Computed values

When CsK3Cl4 (Pm-3m) is calculated with DFT-r2SCAN (remark: doubtful: it includes the strain energy of another functional's geometry), the alloy formation enthalpy from the Fm-3m parent compounds KCl and CsCl is 42.54 meV/atom.